Task: estimate the r²SCAN result for Zr4CN3 (Pm-3m, cubic).
Answer: area-weighted mean surface energy from the Wulff construction 1.579 J m-2, Wulff area fraction of the main facet family 100 %, flatness of the Wulff polyhedron 1, elongation of the Wulff shape 1, equilibrium morphology sphericity 0.81 and formation energy of a 5-nanometer particle -1.559 eV per atom

Q: What does HSE give for Fe3MnBi4O12 (P1, triclinic)?
A: The theoretical E_gap is 2.61 eV.

Q: What does a search for surface states (r2SCAN) give for AlGaN2 (Pna21, orthorhombic)?
A: The theoretical combined extension of occupied and unoccupied surface states into the gap is 0.90 eV, the theoretical energy by which filled surface states extend into the bandgap is 0.34 eV and the theoretical energy depth to which empty surface states extend into the bandgap is 0.56 eV.

Q: What does the study of adsorption in HSE06+D4 (starting from r2SCAN's structures) give for the Pd13Rh2(0001) surface (P-3m1, trigonal) (remark: on one of two sides that nearly tie)?
A: The E_ads of CO (HSE06+D4) is -2.297 eV.